DFT results

Ga4P3N (P-43m); PET-OMat-S (machine-learned potential); E_mix (ref. GaN and GaP, both F-43m): 139.9 meV/atom